Simulation summary

trigonal BaSrAl4O8 (P-31m) by SG4 -> C13 54.97 GPa, C33 150.6 GPa, C44 46.20 GPa, ν (Hill average) 0.289, polycrystalline longitudinal sound velocity 6.444 km/s, aggregate shear-wave velocity VS 3.509 km/s
B6PAs3Sb2 (P3m1) by r2SCAN -> C13 37.39 GPa, C33 324.4 GPa, C44 107.1 GPa, ν (Hill average) 0.150, HV (empirical estimate) 17.77 GPa, polycrystalline longitudinal sound velocity 7.369 km/s
tetragonal Hf2Mn (I4/mmm) by vdW-DF-cx -> C13 94.83 GPa, C33 214.2 GPa, C44 25.15 GPa, ν (Hill average) 0.371, polycrystalline longitudinal sound velocity 3.849 km/s, aggregate shear-wave velocity VS 1.740 km/s
rhombohedral Cd4ZnSTe4 (R3m) by r2SCAN -> C13 29.76 GPa, C33 77.84 GPa, C44 13.58 GPa, ν (Hill average) 0.339, polycrystalline longitudinal sound velocity 3.450 km/s, aggregate shear-wave velocity VS 1.701 km/s
trigonal SrCa2N2 (P-3m1) by PBEsol -> C13 52.61 GPa, C33 75.02 GPa, C44 49.59 GPa, ν (Hill average) 0.308, polycrystalline longitudinal sound velocity 5.539 km/s, aggregate shear-wave velocity VS 2.919 km/s
rhombohedral LaCdPS (R-3m) by BEEF-vdW -> C13 35.36 GPa, C33 81.69 GPa, C44 30.44 GPa, ν (Hill average) 0.301, polycrystalline longitudinal sound velocity 4.187 km/s, aggregate shear-wave velocity VS 2.235 km/s
BaAg2 (P6/mmm) by r2SCAN -> C13 24.56 GPa, C33 38.73 GPa, C44 17.72 GPa, ν (Hill average) 0.312, polycrystalline longitudinal sound velocity 2.957 km/s, aggregate shear-wave velocity VS 1.545 km/s
Ca3GeSe4 (P4/mmm) by r2SCAN -> C13 18.42 GPa, C33 121.2 GPa, C44 25.70 GPa, ν (Hill average) 0.228, polycrystalline longitudinal sound velocity 4.938 km/s, aggregate shear-wave velocity VS 2.930 km/s
RaAgSH (P4/nmm) by PBEsol -> C13 37.69 GPa, C33 58.00 GPa, C44 30.33 GPa, ν (Hill average) 0.293, polycrystalline longitudinal sound velocity 3.332 km/s, aggregate shear-wave velocity VS 1.802 km/s
1T-TaS2 by BEEF-vdW -> C13 4.43 GPa, C33 21.67 GPa, C44 5.08 GPa, ν (Hill average) 0.225
trigonal NaIrS2 (P-3m1) by LDA -> C13 44.69 GPa, C33 102.0 GPa, C44 29.95 GPa, ν (Hill average) 0.280, polycrystalline longitudinal sound velocity 4.576 km/s, aggregate shear-wave velocity VS 2.531 km/s
tetragonal As2O3 (P-421c) by PBEsol -> C13 1.70 GPa, C33 109.3 GPa, C44 8.93 GPa, ν (Hill average) 0.141, polycrystalline longitudinal sound velocity 2.693 km/s, aggregate shear-wave velocity VS 1.742 km/s [measured: As2O3 (amorphous): Poisson's ratio 0.32]
hexagonal LaSeH (P-6m2) by BEEF-vdW -> C13 30.03 GPa, C33 139.4 GPa, C44 41.95 GPa, median of the optical transition energies 5.131 eV, ν (Hill average) 0.225, polycrystalline longitudinal sound velocity 4.670 km/s
TlRbLi2Te2 (P4mm) by PBEsol -> C13 10.11 GPa, C33 17.97 GPa, C44 0.89 GPa, ν (Hill average) 0.340
tetragonal CrRu2ZnN (P4/mmm) by GAM -> C13 80.93 GPa, C33 326.4 GPa, C44 99.52 GPa, max. atomic spin moment ms 2.828 μ_B, ν (Hill average) 0.230, polycrystalline longitudinal sound velocity 6.182 km/s
rhombohedral BaZrN2 (R-3m) by LDA -> C13 80.68 GPa, C33 363.9 GPa, C44 88.64 GPa, ν (Hill average) 0.238, polycrystalline longitudinal sound velocity 6.491 km/s, aggregate shear-wave velocity VS 3.806 km/s